{"formula": "Sc6Cu2In", "sg": "Immm", "xc": "r²SCAN", "average vacancy-set energy [eV]": 1.04}
{"formula": "HoSeBr", "sg": "Pmmn", "xc": "HSE", "remark": "4f levels left out", "calculated smallest valence-to-conduction band separation at the same k-point [eV]": 3.20, "calculated band gap including spin-orbit coupling [eV]": 3.06}
{"formula": "dihafnium nitride (Hf2N)", "sg": "P-3m1", "xc": "r²SCAN", "crystal elongation from the Wulff construction": 1.11, "Wulff shape flatness": 1, "dominant facet family's share of the equilibrium crystal shape (ECS) area [%]": 76, "⟨γ⟩_Wulff [J m⁻²]": 1.943, "formation energy ΔEf for a 5 nm crystallite [eV/atom]": -1.106, "particle sphericity from the Wulff construction": 0.88}
{"formula": "Ga1 Si1 Ti1", "sg": "Cmcm", "xc": "r²SCAN", "average volume per atom [Å³/atom]": 14.9}
{"formula": "KAlSi3O8", "sg": "P-1", "xc": "r²SCAN", "formation energy [eV/atom]": -3.05, "measured": "formation enthalpy = -3974.6 kJ/mol (microcline, 298.15 K)"}
{"formula": "Al1 C2 Ta3", "sg": "P63/mmc", "xc": "r²SCAN", "bulk elastic modulus [GPa]": 238}
{"formula": "ordered Cd0.8Zn0.2S", "sg": "R3m", "case": "P dopant on a S site (PS)", "xc": "the study of a defect (r2SCAN, against HSE06's band edges, with one trapped carrier's self-interaction removed)", "ΔHf of the defect at EF = E_VBM + Eg/2 in its most favorable growth limit [eV]": 0.85}
{"formula": "Dy3 Ga1 O6", "sg": "Cmc21", "xc": "HSE", "remark": "4f levels left out", "calculated smallest valence-to-conduction band separation at the same k-point [eV]": 5.46, "calculated band gap including spin-orbit coupling [eV]": 5.32}
{"formula": "Co5 Ga2 Mn1", "sg": "I4/mmm", "xc": "r²SCAN", "remark": "59% if the elements aren't told apart", "dominant facet family's share of the equilibrium crystal shape (ECS) area [%]": 32}
{"formula": "Pb3TiO6", "sg": "C2/m", "xc": "r2SCAN+rVV10", "magnetic moment per atom [μB per atom]": 0.00}
{"formula": "BiMg2VO6", "sg": "Cmcm", "case": "gap: HSE06, wavelength: 589, thickness: 500", "xc": "r2SCAN with independent particles and HSE06's gap, where absorption reaches 1 per μm", "absorption onset (α = 1 μm⁻¹) [eV]": 4.70}
{"formula": "BiInO3", "sg": "Pna21", "case": "(100) surface", "xc": "r2SCAN+rVV10", "surface energy γ [J m⁻²]": 1.12}
{"formula": "Be1 Ge1 P2", "sg": "I-42d", "xc": "a calculation of effective masses (r2SCAN on HSE06's structure, without spin-orbit coupling)", "effective electron mass mn* in the direction of lowest mass [m₀]": 0.34, "m*e along the heaviest axis [m₀]": 0.65, "electron density-of-states effective mass [m₀]": 0.61, "splitting between the lowest and next conduction bands at the conduction band minimum [eV]": 0.16, "minimum CB to CB+1 separation ΔE_min around the CBM [eV]": 0.00, "energy separation between the CBM and the opposite-spin conduction band edge [eV]": 0.00}
{"formula": "Al2 Ga1 Sb3(010) slab", "sg": "Cc", "xc": "r2SCAN+rVV10", "ionisation energy [eV]": 4.98}
{"formula": "Ag2 Ge1 Hg1 S1 Se3(110) slab", "sg": "Cm", "xc": "r2SCAN+rVV10", "surface energy γ [J m⁻²]": 0.40}
{"formula": "Hg1 Te2 Tl2", "sg": "Pbam", "xc": "r2SCAN+rVV10", "magnetic moment per atom [μB per atom]": 0.00}
{"formula": "Ag1 Na3 O2", "sg": "Ibam", "xc": "HSE", "magnetic moment per atom [μB per atom]": 0.00}
{"formula": "Ta2InC", "sg": "P63/mmc", "case": "(0001) surface", "xc": "r²SCAN", "surface energy γ [J m⁻²]": 1.90}
{"formula": "ordered Ba0.5Sr0.5Zr0.0625Ti0.9375O3", "sg": "I4mm", "xc": "r2SCANh", "magnetic moment per atom [μB per atom]": 0.00}
{"formula": "K2UF6", "sg": "P-62m", "xc": "r2SCAN+rVV10", "G [GPa]": 25, "modulus of elasticity [GPa]": 66}
{"formula": "In1 O48 Rh7 Sr16 Ta8(100) slab", "sg": "I4/m", "xc": "r²SCAN", "surface energy γ [J m⁻²]": 2.20}
{"formula": "Fe3 In2(0001) slab", "sg": "R-3m", "xc": "r²SCAN", "vacuum work function [eV]": 4.40}
{"formula": "Ga1 Sr3 Zn2(130) slab", "sg": "C2/c", "xc": "r²SCAN", "surface energy γ [J m⁻²]": 0.55}
{"formula": "Cu6 Ge1 In1", "sg": "Pmm2", "xc": "r2SCAN+rVV10", "average volume per atom [Å³/atom]": 12.9}